compound & system & theory & remark & result \\
\hline
amorphous SiO$_2$ with 4.1 OH/nm² & reaction [C7H18NO2Si]* + Ru(tmm)(CO)3 → [C7H18NO2Si]Ru(tmm)(CO)2* + CO (Ru(tmm)(CO)3 = tricarbonyl(trimethylenemethane)ruthenium) at a full inhibitor layer of (3-aminopropyl)triethoxysilane (bound by APTES + H* → SiC7H18NO2* + C2H6O; 1.4 per nm²), less one molecule per cell,, cell footprint 1.45 nm² & r2SCAN+rVV10 & not checked against measurements; an unconfirmed saddle; one patch of a glass that a learned potential made; the slab has a lower form & transition-state energy referenced to the reactants at infinite separation 1.54 eV; ΔE‡ (from the adsorbed state) 2.33 eV \\
bare TiN(100) surface & reaction Ru(PhEt)(Et-chd) → Ru(PhEt)* + Et-chd* (Ru(PhEt)(Et-chd) = (1-ethyl-1,4-cyclohexadiene)(ethylbenzene)ruthenium) at a full inhibitor layer of ethanol (bound by EtOH → C2H5O* + ½ H2; 6.7 per nm²), less one molecule per cell,, cell footprint 1.78 nm² & rev-vdW-DF2//r2SCAN+rVV10 & not checked against measurements; from a constrained structure, not a true saddle; its electronic state is in doubt & transition-state energy referenced to the reactants at infinite separation 5.14 eV; ΔE‡ (from the adsorbed state) 5.81 eV; change in transition-state energy due to the inhibitor (inhibited − uninhibited, most favorable site on each) 4.75 eV \\
amorphous Al$_2$O$_3$ with 7.2 OH/nm² & reaction O-H* + MoCl5 → O-MoCl4* + HCl at a full inhibitor layer of methanesulfonic acid (bound by MeSO3H + OH* → CH3SO3* + H2O; 3.6 per nm²), less one molecule per cell,, cell footprint 1.11 nm² & HSE06-D3(BJ)//r2SCAN+rVV10 & not checked against measurements; one patch of a glass that a learned potential made; the slab has a lower form & transition-state energy referenced to the reactants at infinite separation -0.33 eV; ΔE‡ (from the adsorbed state) 0.81 eV; change in transition-state energy due to the inhibitor (inhibited − uninhibited, most favorable site on each) 1.12 eV; E(separated products) − E(separated reactants) -0.83 eV \\
a-Si$_3$N$_4$ slab terminated by NH$_2$ (4.3 nm⁻²) and NH (4.3 nm⁻²) & reaction N-H* + Hf(NMe2)4 → N-Hf(NMe2)3* + HNMe2 (Hf(NMe2)4 = tetrakis(dimethylamido)hafnium) at a full inhibitor layer of butyltrihydroxysilane (bound by Si(nBu)(OH)3 + NH2* → SiC4H11O3* + NH3; 3.4 per nm²), less one molecule per cell,, cell footprint 1.16 nm² & rev-vdW-DF2//r2SCAN+rVV10 & not checked against measurements; an unconfirmed saddle; its edge-sharing tetrahedra may be unusually reactive; one patch of a glass that a learned potential made; the reference layer relaxed to a lower form; the slab has a lower form & transition-state energy referenced to the reactants at infinite separation 0.49 eV; ΔE‡ (from the adsorbed state) 1.69 eV; change in transition-state energy due to the inhibitor (inhibited − uninhibited, most favorable site on each) 1.12 eV \\
clean Ru(0001) & reaction Hf(OiPr)4 → C12H27HfO4* + H* (by C-H scission; Hf(OiPr)4 = tetraisopropoxohafnium) at a full inhibitor layer of butanethiol (bound by BuSH → C4H9S* + ½ H2; 5.7 per nm²), less one molecule per cell,, cell footprint 1.57 nm² & rev-vdW-DF2//r2SCAN+rVV10 & not checked against measurements; an unconfirmed saddle & transition-state energy referenced to the reactants at infinite separation 0.53 eV; ΔE‡ (from the adsorbed state) 1.38 eV; change in transition-state energy due to the inhibitor (inhibited − uninhibited, most favorable site on each) 2.58 eV \\
amorphous TiO2 with 4.1 OH per nm² & reaction O-H* + Hf(NMe2)4 → O-Hf(NMe2)3* + HNMe2 (Hf(NMe2)4 = tetrakis(dimethylamido)hafnium) at a full inhibitor layer of pyridine (bound by pyridine + H* → C5H6N*; 1.4 per nm²), 1.46 nm² cell & r2SCAN+rVV10 & not checked against measurements; from a constrained structure, not a true saddle; one patch of a glass that a learned potential made; the reference layer relaxed to a lower form & transition-state energy referenced to the reactants at infinite separation -1.35 eV; ΔE‡ (from the adsorbed state) 0.52 eV; change in transition-state energy due to the inhibitor (inhibited − uninhibited, most favorable site on each) 0.83 eV \\
clean W(110) & reaction Hf(NEtMe)4 → Hf(NEtMe)3* + NEtMe* (Hf(NEtMe)4 = tetrakis(ethylmethylamido)hafnium) at a full inhibitor layer of (dimethylamino)trimethylsilane (bound by SiMe3(NMe2) → SiC5H14N* + ½ H2; 2.0 per nm²), cell footprint 1.48 nm² & rev-vdW-DF2//r2SCAN+rVV10 & not checked against measurements; the inhibitors move aside, over an unknown barrier & transition-state energy referenced to the reactants at infinite separation 1.80 eV; change in transition-state energy due to the inhibitor (inhibited − uninhibited, most favorable site on each) 4.50 eV; energy of the adsorbed products relative to the separated reactants 0.92 eV \\
amorphous MoO$_3$ surface bearing 4.1 OH groups per square nanometer, a model of the native oxide on Mo metal & reaction O-[C6H11]* + HfCl4 → O-HfCl3* + [C6H11]Cl at a full inhibitor layer of 3-hexyne (bound by hexyne + H* → C6H11*; 2.7 per nm²), less one molecule per cell,, cell footprint 1.46 nm² & rev-vdW-DF2//r2SCAN+rVV10 & not checked against measurements; a structure isn't fully relaxed; from a constrained structure, not a true saddle; one patch of a glass that a learned potential made & transition-state energy referenced to the reactants at infinite separation 1.07 eV; ΔE‡ (from the adsorbed state) 1.93 eV \\
amorphous HfO$_2$ with 6.7 OH/nm² & reaction O-[C5H13O2Si]* + Hf(MeCp)2Me(OMe) → O-Hf(MeCp)2(OMe)* + [C5H13O2Si]Me* (Hf(MeCp)2Me(OMe) = methoxo(methyl)bis(methylcyclopentadienyl)hafnium) at a full inhibitor layer of trimethoxy(propyl)silane (bound by Si(nPr)(OMe)3 + H* → SiC5H13O2* + CH4O; 2.5 per nm²), less one molecule per cell,, cell footprint 1.19 nm² & HSE06-D3(BJ)//r2SCAN+rVV10 & not checked against measurements; a spectator ligand has slipped on or left its metal; an unconfirmed saddle; one patch of a glass that a learned potential made & transition-state energy referenced to the reactants at infinite separation 0.98 eV; ΔE‡ (from the adsorbed state) 2.19 eV \\
hydroxylated monoclinic ZrO2(-111), with 4.5 bridging OH per nm² & reaction [C5H7O2]* + Ru(tmm)(CO)3 → [C5H7O2]Ru(tmm)(CO)2* + CO (Ru(tmm)(CO)3 = tricarbonyl(trimethylenemethane)ruthenium) at a full inhibitor layer of acetylacetone (enol) (bound by Hacac + OH* → C5H7O2* + H2O; 3.0 per nm²), less one molecule per cell,, 1.33 nm² cell & r2SCAN+rVV10 & not checked against measurements; from a constrained structure, not a true saddle; the reference layer relaxed to a lower form & transition-state energy referenced to the reactants at infinite separation 1.81 eV; ΔE‡ (from the adsorbed state) 2.42 eV \\
Cu$_2$O(100) with 5.6 bridging OH per 100 Å² (model for the native oxide on copper) & reaction O-H* + Hf(NMe2)4 → O-Hf(NMe2)3* + HNMe2 (Hf(NMe2)4 = tetrakis(dimethylamido)hafnium) at a full inhibitor layer of 3-hexyne (bound by hexyne + H* → C6H11*; 2.8 per nm²), less one molecule per cell,, cell footprint 1.43 nm² & optB88-vdW//r2SCAN+rVV10 & not checked against measurements & transition-state energy referenced to the reactants at infinite separation -0.46 eV; ΔE‡ (from the adsorbed state) 0.60 eV; energy of the adsorbed products relative to the separated reactants -1.29 eV; E(separated products) − E(separated reactants) -0.93 eV \\